First-principles data

Crystal & Symmetry & Case & Theory & Remark & Formation enthalpy [eV] \\
\hline
Pb$_{7}$Se$_{5}$Te$_{2}$ & No. 12 & neutral vacant Te site, vs. pure elements, 42 atoms/cell & HSE06 hybrid DFT & doubtful: it includes the strain energy of another functional's geometry & 2.21 \\
WCrB & No. 62 & neutral vacant W site, vs. pure elements, 24 atoms/cell & HSE06 hybrid DFT & doubtful: it includes the strain energy of another functional's geometry & 3.50 \\
Sc$_{2}$GeSe$_{4}$ & No. 160 & neutral vacant Se site (site 4 of 4), vs. pure elements, 28 atoms/cell & DFT-LDA & doubtful: it includes the strain energy of another functional's geometry & 3.85 \\
Ba$_{2}$Ga$_{3}$Al & No. 69 & neutral Ba interstitial, vs. pure elements, 24 atoms/cell & MS1 & doubtful: it includes the strain energy of another functional's geometry & 1.70 \\
ZnCrAlS$_{4}$ & No. 74 & neutral vacant S site (next to 1 Al, 2 Cr and 1 Zn), vs. pure elements, 28 atoms/cell & vdW-DF-cx & doubtful: it includes the strain energy of another functional's geometry & 4.03 \\
Ti$_{2}$AlN & No. 160 & neutral vacant Ti site (site 2 of 2), vs. pure elements, 28 atoms/cell & r2SCAN meta-GGA & - & 3.49 \\
CdZn$_{2}$S$_{3}$ & No. 160 & neutral S interstitial, vs. pure elements, 24 atoms/cell & DFT-LDA & doubtful: it includes the strain energy of another functional's geometry & 1.19 \\
Sc$_{3}$TaNb$_{2}$C$_{6}$ & No. 12 & neutral vacant C site (site 2 of 2), vs. pure elements, 36 atoms/cell & DFT (PBEsol) & - & 0.70 \\
rutile-type ZrO2 & P42/mnm & neutral O interstitial, 24-atom cell, Zr-rich & PET-OMat-S (machine-learned potential) & - & 6.44 \\
Ga$_{8}$P$_{7}$As & No. 146 & neutral vacant Ga site (site 4 of 4), vs. pure elements, 32 atoms/cell & DFT (PBEsol) & - & 2.62 \\
Pb$_{8}$S$_{4}$Se$_{3}$Te & No. 2 & neutral vacant S site (site 2 of 2), vs. pure elements, 32 atoms/cell & DFT-LDA & doubtful: it includes the strain energy of another functional's geometry & 2.60 \\
Fe$_{2}$IrCo$_{2}$NiGa$_{2}$ & No. 115 & neutral Ni antisite on the Ga site, vs. pure elements, 32 atoms/cell & BEEF-vdW & doubtful: it includes the strain energy of another functional's geometry & 0.72 \\
HfTa$_{3}$C$_{4}$ & No. 65 & neutral vacant Hf site, vs. pure elements, 32 atoms/cell & DFT (PBEsol) & - & 5.66 \\
WMoSi2 & P4mm & neutral Mo vacancy, 32-atom cell, from the pure elements & HSE06 hybrid DFT & doubtful: it includes the strain energy of another functional's geometry & 4.04 \\
Ta$_{2}$Mo$_{3}$S$_{10}$ & - & neutral Mo antisite on the Ta site (site 2 of 2) in a sheet, vs. pure elements, 30 atoms/cell & HSE06 hybrid DFT & doubtful: it includes the strain energy of another functional's geometry & 0.73 \\
AuAg$_{3}$ & No. 12 & neutral vacant Au site, 36-atom cell, Ag-rich growth conditions & MS-B86bl & doubtful: it includes the strain energy of another functional's geometry & 0.90 \\